Gd2ZrO5 (Pnma, No. 62), temperature: 300 | Boltzmann equation in the hybrid HSE06 (remark: without scattering by spins) | HSE06 lattice thermal conductivity κ_lat at room temperature, averaged over x, y and z 4.85 W m-1 K-1 | smallest principal value of the HSE06 BTE lattice thermal conductivity tensor at room temperature 3.72 W m-1 K-1 | ratio of maximum to minimum directional lattice thermal conductivity at room temperature from the Boltzmann transport equation with HSE06 1.88
Gd2SiO5 (C2/c), temperature: 300 | Boltzmann equation in the hybrid HSE06 (remark: without scattering by spins) | HSE06 lattice thermal conductivity κ_lat at room temperature, averaged over x, y and z 3.1 W m-1 K-1 | smallest principal value of the HSE06 BTE lattice thermal conductivity tensor at room temperature 2.85 W m-1 K-1 | ratio of maximum to minimum directional lattice thermal conductivity at room temperature from the Boltzmann transport equation with HSE06 1.13; vs observed: Gd2SiO5 (monoclinic P, P21/c): thermal conductivity = 3 W/(m K) (single crystal)